Within PBE0-D3(BJ)//ωB97X-D3(BJ), the gas-phase dissociative electron attachment e⁻ + ScEt2(OH) → ScEt(OH)⁻ + C2H5 (remark: not checked against measurements) is found to have a reaction threshold energy from thermochemistry at 0 K of 2.06 eV. Within rev-vdW-DF2//r2SCAN+rVV10, initially bare Al(100), after adsorbing 18.9 N per nm² (1.27 nm² cell) (remark: a rebuilt layer, which a real surface needn't reach; r2SCAN+rVV10 missed its lab check on level shifts) is found to have a φ of 3.44 eV and a modification-induced work function change, ΔΦ of -1.00 eV. SiO₂ (space group No. 92) (α-cristobalite type, shear plane (011), shear direction [100], other stresses relaxed to zero) was studied in DFT (r2SCAN), where its deformation energy (21% strain in shear) equals 67.9 meV/atom, its deformation energy (24.5% strain in shear) equals 92.0 meV/atom, its deformation energy (28% strain in shear) equals 119.6 meV/atom, its deformation energy (31.5% strain in shear) equals 150.8 meV/atom, its deformation energy (35% strain in shear) equals 186.1 meV/atom and its deformation energy (38.5% strain in shear) equals 225.9 meV/atom. Within B3LYP-D4/C-PCM, H₃O⁺-assisted cleavage of the Sn–N bond in SnF₃-NHSn(OH)₃ (a model cluster for the oxidized tin nitride surface) by HF in water (extra explicit H2O: 3, etchant: 1 mol/L, preassociated, pathway: metal binds incoming ligand first) (remark: this method missed its lab check; the metal has fewer neighbors than in many solids, so may react far more easily than its film; the metal may hold too few waters; ωB97M-V's barriers on metals are below measured ones; forms with a further bridge, which can be much lower, were left out) is found to have a Gibbs free energy increase at 25 °C between the two points that define the ωB97M-V barrier of 102.4 kJ mol⁻¹.